Computed values

SOGGA run on TiNbGe (titanium niobium germanide) [P4/nmm] finished: mean density of states in a window of roughly ±0.2 eV centred on E_F = 0.617 states/eV per atom, unscreened plasma energy averaged over polarisation directions = 4.160 eV, ħω_p,ab = 4.660 eV, orientation-averaged ρλ product = 12.47 10⁻¹⁶ Ω m², ρλ perpendicular to the c-axis = 9.973 10⁻¹⁶ Ω m², ΔE (vs. P-62m phase) = 58.75 meV per atom
hybrid DFT (HSE06) run on Co-Au-In compound CoAuIn3 [P3m1], 3 GPa finished: mean density of states in a window of roughly ±0.2 eV centred on E_F = 0.255 states/eV per atom